RbFeCrF6 [No. 5] by r2SCAN+U -> formation energy per atom -2.90 eV atom⁻¹
C30H34O8 [C2] by r2SCAN+rVV10 -> formation energy per atom -0.23 eV atom⁻¹
Sr2InO3F [No. 129] by r²SCAN -> formation energy per atom -2.80 eV atom⁻¹
ZnSnGe2O6 [C2/c] by r²SCAN -> formation energy per atom -1.61 eV atom⁻¹
Ca6Cu2Si7 [No. 12] by r²SCAN -> formation energy per atom -0.46 eV atom⁻¹
Ca2Ni3ZnAs4 [No. 115] by r²SCAN -> formation energy per atom -0.69 eV atom⁻¹
BaPd2Ge [Cmcm] by r²SCAN -> formation energy per atom -0.68 eV atom⁻¹
ThRuHg [No. 63] by r²SCAN -> formation energy per atom -0.48 eV atom⁻¹
HfTaMnFe [No. 99] by r²SCAN -> formation energy per atom -0.09 eV atom⁻¹
TlAgCa2Br6 [R3] by r2SCAN+rVV10 -> formation energy per atom -1.62 eV atom⁻¹
C34H18O2 [No. 5] by r2SCAN+rVV10 -> formation energy per atom -0.01 eV atom⁻¹
Ca2InAlSe5 [No. 36] by r2SCAN+rVV10 -> formation energy per atom -1.48 eV atom⁻¹
Ru4Al3B2 [P4/mmm] by r²SCAN -> formation energy per atom -0.64 eV atom⁻¹
Ca2RhIr3As4 [No. 115] by r²SCAN -> formation energy per atom -0.71 eV atom⁻¹
RbFe2Te3 [No. 63] by r2SCAN+rVV10 -> formation energy per atom -0.47 eV atom⁻¹
K2TlNpTe4 [P2/m] by r2SCAN+rVV10 -> formation energy per atom -0.98 eV atom⁻¹
IrPt3B2 [No. 12] by r²SCAN -> formation energy per atom -0.24 eV atom⁻¹
La7Ir5In6Ge3 [P-6] by r²SCAN -> formation energy per atom -0.82 eV atom⁻¹
TaAl10 [Fd-3m] by r²SCAN -> formation energy per atom -0.07 eV atom⁻¹
MnPd6Te [No. 123] by r²SCAN -> formation energy per atom -0.28 eV atom⁻¹
HfTa2Mo3 [No. 123] by r²SCAN -> formation energy per atom -0.11 eV atom⁻¹
EuAmV2O8 [No. 119] by r²SCAN -> formation energy per atom -3.01 eV atom⁻¹
La12Co5Pt [No. 12] by r2SCAN+rVV10 -> formation energy per atom -0.06 eV atom⁻¹
Pd2PtAu2 [No. 12] by r²SCAN -> formation energy per atom 0.01 eV atom⁻¹
NiCu2Au [No. 47] by r²SCAN -> formation energy per atom 0.03 eV atom⁻¹
Sr2NiIrZn6 [No. 166] by r²SCAN -> formation energy per atom -0.32 eV atom⁻¹
Tl3BiPo [No. 11] by r2SCAN+rVV10 -> formation energy per atom -0.13 eV atom⁻¹
Ba4Hg3In [I4/mmm] by r²SCAN -> formation energy per atom -0.58 eV atom⁻¹
V2RuIr5 [Amm2] by r²SCAN -> formation energy per atom -0.51 eV atom⁻¹
NiRhPd2 [No. 8] by r²SCAN -> formation energy per atom 0.06 eV atom⁻¹
C22H27Cl2NSn [C2] by r2SCAN+rVV10 -> formation energy per atom -0.09 eV atom⁻¹
CsNaInI3 [No. 11] by r2SCAN+rVV10 -> formation energy per atom -1.20 eV atom⁻¹